| Formula | Symmetry | System | Theory | Remark | Result |
|---|---|---|---|---|---|
| cubic Laves phase ScAl2 | - | -1.5% uniaxial strain along [111] | PET-OMAD-S (machine-learned potential) | - | strain-induced change in total energy 1.833 meV/atom; stress along the uniaxial loading direction (positive for tension) -2.237 GPa |
| CaFCl | P4/nmm | +1.5% biaxial strain in the (001) plane, other dimensions held | r²SCAN+D3(BJ) | - | strain-induced change in total energy 2.737 meV/atom; average in-plane stress (σxx + σyy)/2 (tensile > 0) 2.115 GPa |
| Al3 As4 Ga1 | Amm2, #38 | +2.4% biaxial strain in the (100) plane, other dimensions held | DFT-PBEsol | doubtful | strain-induced change in total energy 13.35 meV/atom |
| Y3BiO4Se2 | Amm2 | +0.5% biaxial strain in the (010) plane | DFT (LDA) | - | strain-induced change in total energy 0.505 meV/atom; average in-plane stress (σxx + σyy)/2 (tensile > 0) 0.942 GPa |
| Rb2SnI6 | Fm-3m | +1.2% biaxial strain in the (001) plane | DFT-PBE | - | strain-induced change in total energy 0.354 meV/atom; average in-plane stress (σxx + σyy)/2 (tensile > 0) 0.103 GPa |
| MoPt2-type VNi2 | - | +4.5% uniaxial strain along [100], other dimensions held | PET-OMAD-S (machine-learned potential) | - | strain-induced change in total energy 20.27 meV/atom; stress along the uniaxial loading direction (positive for tension) 12.06 GPa |
| GaVC2 | P3m1 | +4.5% uniaxial strain along [0001] | SevenNet-l3i5 (machine-learned potential) | - | strain-induced change in total energy 6.005 meV/atom; stress along the uniaxial loading direction (positive for tension) 3.858 GPa |
| Ca2 H3 O6 P1 | P-62m, #189 | +1.2% uniaxial strain along [0001] | MACE-MPA-0 (machine-learned potential) | - | strain-induced change in total energy 0.367 meV/atom; stress along the uniaxial loading direction (positive for tension) 0.866 GPa |
| tellurium trioxide | R-3c, #167 | -4.5% biaxial strain in the (0001) plane | DFT-PBEsol | - | strain-induced change in total energy 23.41 meV/atom; average in-plane stress (σxx + σyy)/2 (tensile > 0) -7.490 GPa |
| Mo1 S8 W3 | P-6m2, #187 | -1.5% biaxial strain in the (0001) plane | vdW-DF-cx | - | strain-induced change in total energy 7.625 meV/atom; average in-plane stress (σxx + σyy)/2 (tensile > 0) -4.729 GPa |
| TiSiN2O | Cc | +0.5% uniaxial strain along [001] | DFT-PBEsol | - | strain-induced change in total energy 0.141 meV/atom; stress along the uniaxial loading direction (positive for tension) 0.666 GPa |
| CsCl-type cesium bromide | Pm-3m, #221 | +1.2% biaxial strain in the (110) plane | DFT (LDA) | - | strain-induced change in total energy 1.339 meV/atom; average in-plane stress (σxx + σyy)/2 (tensile > 0) 0.477 GPa |
| β-Si3N4 | P63/m | +1.5% biaxial strain in the (0001) plane | PET-MAD-S 1.6 (machine-learned potential) | - | strain-induced change in total energy 7.771 meV/atom; average in-plane stress (σxx + σyy)/2 (tensile > 0) 7.908 GPa |
| zirconium dioxide | P42/nmc, #137 | +2% uniaxial strain along [001] | DFT-PBEsol | - | strain-induced change in total energy 3.674 meV/atom; stress along the uniaxial loading direction (positive for tension) 5.323 GPa |
| delta-molybdenum mononitride | P63mc, #186 | +2% biaxial strain in the (0001) plane | MACE-MPA-0 (machine-learned potential) | - | strain-induced change in total energy 12.00 meV/atom; average in-plane stress (σxx + σyy)/2 (tensile > 0) 9.244 GPa |
| Al1 Bi1 Pd6 | P4/mmm, #123 | -0.5% uniaxial strain along [001] | DFT-PBEsol | - | strain-induced change in total energy 0.134 meV/atom; stress along the uniaxial loading direction (positive for tension) -0.586 GPa |